First-principles data

a mean-field microkinetic model on rev-vdW-DF2 (worse than guessing on published processes) predicts that thermal ALD of Rh on Rh(111) from RhH(CO)4, then (CH3)2NNH2 (doses: 10 Pa for 2 s then 100 Pa for 10 s, with 5 s purges) (remark: this model missed its lab check; the model has no sink for the precursor's carbon, so any that stays limits growth; unlimited, CVD-like growth from an endless supply of gas, with solid C favoured) has a net Rh GPC at 100 °C of 7.2 atoms/nm², a net Rh GPC at 200 °C of 5100 atoms/nm², a net Rh GPC at 300 °C of 150000 atoms/nm² and a net Rh GPC at 400 °C of 140000 atoms/nm².
a mean-field microkinetic model on rev-vdW-DF2 (worse than guessing on published processes) gives the Rh(CH2CHCH2)(CO)2/SiH2I2 thermal ALD process for RhSi on Si-terminated RhSi(011) (MnP type, b < a < c setting) (doses: 10 Pa for 2 s then 100 Pa for 10 s, with 5 s purges) (remark: this model missed its lab check; growth from the precursor alone may be false; the model has no sink for the precursor's carbon, so any that stays limits growth; by-products leave only because the model's crowding weakens their binding; self-limited growth, with solid SiC favoured) a net Rh GPC at 200 °C of 3.2 atoms/nm² and a net Si GPC at 200 °C of 4.2 atoms/nm².